Calculated properties

Ti$_5$Si$_3$(0001), Si/Ti-terminated: cyclo[CH(SiH$_3$)CHCHCHCH]* → cyclo[CH(SiH$_2$)CHCHCHCH]* + H* by rev-vdW-DF2 (remark: the program warned about an electronic state; it probably has a faster way to split) => breaking Si-H bond distance at the TS 1.91 angstrom, absolute value of the transition-state imaginary frequency, frozen slab 209 cm-1, change in forward activation energy on including zero-point energy -0.06 eV
SiH$_3$Cl* → SiH$_2$Cl* + H* on NiSi$_2$(111), Si-terminated, 5.2 CH$_2$CHCH$_2$ nm⁻² precoverage, slab area 1.15 × 10⁻¹⁴ cm² per cell by rev-vdW-DF2 (remark: the layer has a lower arrangement that the search missed; the surface itself rearranges; the layer rearranges into a higher form than its reference, and a lower one may exist; the search may have missed a lower arrangement of the layer) => breaking Si-H bond distance at the TS 1.76 angstrom, absolute value of the transition-state imaginary frequency, frozen slab 715 cm-1, net charge on the adsorbate at the saddle point (Bader partitioning) -0.27 e, change in forward activation energy on including zero-point energy -0.08 eV